Q: What does MACE-MPA-0 (machine-learned potential) give for O6 Sn1 Sr1 Ti2 (space group Fm-3m)?
A: The energy of formation is -2.83 eV/atom.

Task: estimate the DFT (PBEsol) result for Ge1 Si1 W1 (space group Fdd2).
Answer: energy of formation -0.08 eV/atom

Task: estimate the rev-vdW-DF2 result for ordered LiTa0.5Nb0.5S3 (space group Pmc21).
Answer: energy of formation -1.21 eV/atom

Task: estimate the DFT-LDA result for Bi1 Ga2 Se4 (space group P4/nnc).
Answer: energy of formation -0.50 eV/atom

Q: What does PET-OMat-S (machine-learned potential) give for In3 N5 Y2 (space group I4/mmm)?
A: The energy of formation is -0.56 eV/atom.

Q: What does PET-OMat-S (machine-learned potential) give for Ge15 Pb1 (space group P3m1)?
A: The energy of formation is 0.06 eV/atom.

Q: What does vdW-DF give for Co2 Fe1 Ni3 (space group P4mm) (remark: doubtful: it includes the strain energy of another functional's geometry)?
A: The energy of formation is 0.05 eV/atom.

Q: What does PET-MAD-S 1.6 (machine-learned potential) give for In2Al4N5P (space group P3m1)?
A: The energy of formation is -0.84 eV/atom.